gaseous MoBr2(CO)3, name: dibromotricarbonylmolybdenum | ωB97X-D3(BJ) (remark: a ground state's spin is unsure) | largest Br-Mo-C angle: 152 degrees | smallest C-Mo-C angle: 77 degrees | largest C-Mo-C angle: 101 degrees